Simulation summary

Compound	System	Theory	Remark	Thermochemical onset at 0 K [eV]
gas-phase ion-pair formation e⁻ + Mo(CO)2(CNMe) → Mo(CO)2⁺ + CNMe⁻ (as loosely held pieces) + e⁻	CNMe: methyl isocyanide	PBE0-D3(BJ)//ωB97X-D3(BJ)	not checked against measurements	10.02
gas-phase dissociative ionization e⁻ + VCl3(NHMe) → VCl2(NHMe)⁺ + Cl + 2 e⁻	-	PBE0-D3(BJ)//ωB97X-D3(BJ)	not checked against measurements; the double hybrid and the other functionals disagree	11.57
CF3⁻ + OH channel of dissociative attachment to CF3OH in the gas phase	parent molecule: trifluoromethanol	PBE0-D3(BJ)//ωB97X-D3(BJ)	not checked against measurements	3.22
gas-phase dissociative ionization e⁻ + RuCp(CO) → Ru(CO) + Cp⁺ + 2 e⁻	-	B2GP-PLYP-D3(BJ)//ωB97X-D3(BJ)	not checked against measurements	11.92